crystal, space group, system, functional, remark, result
half-Heusler CuMgSn, -, -, DFT (PBEsol), -, formation energy per atom -0.20 eV per atom
BaPbSr2Hf4O12, I4/mmm, -, DFT-LDA, doubtful: it includes the strain energy of another functional's geometry, formation energy per atom -3.54 eV per atom
germanium(IV) selenide (GeSe₂), -, two-dimensional (2D) nanosheet, DFT (PBEsol), -, E_vac − E_VBM 4.94 eV
Si3C, P-4m2, "neutral C vacancy, 32-atom cell", BLYP, -, DOS within ~0.4 eV of E_F 0.187 states/eV per atom
Cu₃Ni₂, C2/m, -, MACE-MPA-0 (machine-learned potential), -, volume 11.5 Å³/atom
3R-MoSSe, R3m, "sheet, 3 layers", PBE+D3(BJ), -, energy of cleavage 0.64 J/m^2
CoRu (112̄0) surface, R3̄m, thickness t = 5.2 Å, DFT (PBEsol), -, vacuum work function 4.57 eV
ScAlN2, P3m1, "(11-20) surface, 8.3 Å film", HSE06 hybrid DFT, -, calculated minimum direct band gap 3.231 eV
GeO₄Ti, Cmmm, -, MACE-MPA-0 (machine-learned potential), -, volume 10.2 Å³/atom
CdPdO2, Pmna, -, DFT-LDA, doubtful: it includes the strain energy of another functional's geometry, formation energy per atom -0.94 eV per atom
Cu₂Ni (001) surface, Immm, thickness t = 11.2 Å, PW91, -, calculated band gap 0.00 eV
CoFe₂Mn (110) surface, P4/mmm, thickness t = 5.9 Å, DFT (PBEsol), -, vacuum work function 4.84 eV
Au6Ag, C2/m, "(001) surface, 19.1 Å film", PBE+D3, -, vacuum work function 5.05 eV
MoO₆W, P4mm, "N_O defect (next to 1 W), 1 out of 24", DFT (PBE), -, net spin magnetisation per cell 1 Bohr magnetons; maximum local spin moment 0.207 Bohr magnetons
mercuric telluride (HgTe), -, "film, in (110) orientation,, thickness ≈ 12 Å", DFT (PBE), -, E_vac − E_VBM 4.72 eV
Ge₃PbSSeTe₂, Pmm2, -, DFT (PBE), -, density ρ 6.106 g/cm^3; mean distance to the closest neighbouring atom 2.781 Å; unit-cell parameter a 4.117 Å; cell length b 5.936 Å; c 8.805 Å; mean nearest-neighbour (NN) distance of lead for a coordination number of 6 3.099 Å